Relaxed structures from a DFT study of Al on Si's site next to N on O's site in HfSiO4 (I41/amd)

They can include metastable forms, forms that only their symmetry keeps from distorting, and reference structures, such as a clean host or a free molecule. Many lattices were held, and may come from another functional. Learned potentials proposed many of the starting structures, and made any amorphous part.

A supercell with the defect (1 Al, 30 Hf, 1 N, 119 O and 29 Si atoms, charge +1, net moment 1 μB), relaxed in HSE06:
180
Lattice="9.8718 3.2906 8.9562 3.2906 -9.8718 -8.9562 -3.2906 9.8718 -8.9562" pbc="T T T"
O -0.02 0.432 -16.75
Si -0.037 1.645 -15.673
O 1.201 -1.642 -15.27
O 1.184 1.649 -14.589
Hf 3.178 1.612 -14.174
O 3.305 -0.433 -13.767
O -0.021 3.717 -13.094
Si 3.309 -1.65 -12.689
Hf -0.037 1.649 -12.665
O 2.088 -4.921 -12.277
O 2.072 1.637 -12.282
O 4.509 1.707 -12.317
O 2.093 -1.652 -11.609
O 4.531 -1.592 -11.604
Si 3.298 -4.929 -11.191
Si 3.305 1.653 -11.212
Hf -0.013 4.934 -11.209
O -0.004 0.437 -10.786
O 6.588 0.415 -10.847
O -0.017 2.855 -10.782
O 6.596 2.871 -10.719
O 3.286 -6.145 -10.112
O 3.319 -3.713 -10.113
O 3.306 0.434 -10.136
O 3.301 2.853 -10.116
Hf 3.296 -8.218 -9.696
Hf 3.28 -1.638 -9.704
Si -0.008 1.644 -9.696
Si 6.584 1.591 -9.694
Hf 3.286 4.924 -9.707
O 1.216 -1.638 -9.302
O -1.218 4.915 -9.305
O 1.207 4.931 -9.302
O 5.375 4.95 -9.299
O 5.368 -1.667 -9.249
O 5.368 -5.007 -8.581
O 1.213 1.643 -8.626
O 5.367 1.592 -8.629
O 7.798 1.593 -8.625
O -1.227 8.218 -8.647
Hf 3.278 -4.937 -8.197
Si 6.582 -1.665 -8.162
Hf 3.287 1.642 -8.215
Si -0.006 4.917 -8.221
Si 6.58 4.937 -8.205
O 3.277 -7.014 -7.792
O 3.296 -2.861 -7.799
O 3.289 -0.433 -7.811
O 3.293 3.706 -7.784
O 3.314 6.111 -7.842
O 6.579 -2.885 -7.102
O 6.584 -0.444 -7.104
O 0.01 3.712 -7.131
O 6.567 3.714 -7.138
O -0.041 6.128 -7.146
O 6.586 6.144 -7.121
Hf -0.003 8.194 -6.783
Hf 6.574 -4.954 -6.691
Si 3.308 -1.644 -6.727
Hf 0.008 1.649 -6.711
Hf 6.576 1.641 -6.71
Si 3.291 4.936 -6.721
O 1.991 8.085 -6.513
O 4.527 8.232 -6.407
O 4.499 -4.959 -6.291
O 2.064 -4.936 -6.307
O 2.077 1.648 -6.31
O 4.503 1.651 -6.313
O 8.647 1.656 -6.305
O 2.095 -1.64 -5.644
O 4.515 -1.643 -5.643
O 8.663 -1.642 -5.64
O 8.638 4.935 -5.622
O 2.082 4.989 -5.632
O 4.49 4.982 -5.619
Al 3.202 8.177 -5.334
Si 3.272 -4.943 -5.226
Hf 6.59 -1.653 -5.211
Si 3.291 1.666 -5.229
Si 9.866 1.659 -5.231
Hf 0.001 4.944 -5.226
Hf 6.564 4.949 -5.217
O 6.593 -6.173 -4.812
O 6.579 -3.742 -4.803
O 0.003 0.435 -4.806
O 6.582 0.434 -4.811
O 0.001 2.865 -4.807
O 6.568 2.867 -4.817
O 0.021 7.01 -4.812
O 6.542 7.018 -4.8
N 2.821 9.993 -4.755
O 3.281 -3.727 -4.15
O 3.294 0.447 -4.153
O 3.285 2.885 -4.152
O 9.884 -3.689 -4.133
O 9.869 0.45 -4.148
O 9.875 2.871 -4.145
O 3.276 7.148 -3.97
Hf 3.302 -1.644 -3.75
Si 6.582 -4.956 -3.726
Hf 9.883 -1.615 -3.74
Si -0.003 1.651 -3.726
Si 6.579 1.652 -3.739
Hf 3.285 4.976 -3.719
Si 6.541 8.24 -3.731
O 5.369 -1.656 -3.334
O 7.803 -1.654 -3.333
O 1.221 -1.645 -3.334
O 1.225 4.942 -3.312
O 5.348 4.937 -3.299
O 7.772 4.929 -3.302
O 5.362 -4.964 -2.655
O 5.368 1.65 -2.655
O 7.794 1.658 -2.656
O 7.759 8.221 -2.651
O 7.8 -4.946 -2.649
O 1.206 1.654 -2.641
O 5.319 8.299 -2.648
Si 6.586 -1.658 -2.257
Hf 3.286 1.64 -2.255
Hf 9.878 1.658 -2.251
Hf 9.869 -4.87 -2.206
Si 6.562 4.928 -2.217
Hf 3.284 8.111 -2.098
O 3.259 -2.865 -1.863
O 3.247 -0.431 -1.868
O 9.899 -2.834 -1.842
O 9.882 -0.409 -1.842
O 3.295 3.697 -1.826
O 3.282 6.102 -1.746
O 6.583 -2.879 -1.189
O 6.585 -0.435 -1.199
O 6.598 10.305 -1.154
O 6.574 3.717 -1.124
O 6.55 6.15 -1.145
Si 3.262 -1.646 -0.792
Si 9.888 -1.621 -0.761
Hf 6.583 1.622 -0.782
Si 3.288 4.861 -0.702
Hf 6.592 8.232 -0.742
O 11.086 -4.915 -0.332
O 4.517 1.605 -0.336
O 2.085 1.666 -0.315
O 8.657 1.684 -0.335
O 4.504 8.196 -0.291
O 4.494 -1.629 0.235
O 8.665 -1.655 0.286
O 11.093 -1.624 0.324
O 8.65 4.924 0.343
O 4.504 4.885 0.369
Hf 6.575 -1.695 0.704
Si 3.311 1.623 0.749
Si 9.879 1.66 0.739
Hf 6.576 4.938 0.767
Hf 6.581 11.515 0.754
O 6.699 0.398 1.092
O 6.594 7.007 1.164
O 6.585 9.435 1.151
O 6.5 2.832 1.251
O 3.265 0.416 1.834
O 9.869 0.449 1.822
O 9.888 2.867 1.828
O 3.387 2.804 1.882
Hf 9.828 -1.644 2.214
Si 6.741 1.558 2.186
Si 6.587 8.228 2.239
O 7.795 4.943 2.659
O 5.365 4.97 2.663
O 5.513 1.095 3.349
O 7.798 8.234 3.323
O 7.834 1.705 3.352
Hf 9.926 1.651 3.73
Si 6.58 4.995 3.729
O 9.834 -0.415 4.145
O 6.54 3.771 4.806
Hf 6.658 1.841 5.364
O 8.677 1.662 5.667
O 8.646 4.925 6.305
Si 9.908 1.651 6.732
O 9.888 2.865 7.807
